Calculated properties

## PdCu₄Au₂ (P-4m2)
optPBE-vdW results
density of states within about 0.4 eV of the Fermi energy: 0.282 states/eV per atom

## γ-titanium monoaluminide (P4/mmm), substitutional In on the Ti site (InTi), 1 in 16
PBEsol results
density of states within about 0.4 eV of the Fermi energy: 0.843 states/eV per atom

## NbW₃S₅Te₃ (P3m1), substitutional As on the S site (AsS) (site 3 of 5), 1 in 15
vdW-DF2 results
remark: doubtful
density of states within about 0.4 eV of the Fermi energy: 0.426 states/eV per atom

## Ba₄Pd₄Li₃AgZn₄ (R3m)
HSE06 results
density of states within about 0.4 eV of the Fermi energy: 0.440 states/eV per atom
enthalpy of mixing ΔH_mix from the R3m end members BaPdAgZn and BaPdLiZn: -5.077 meV/atom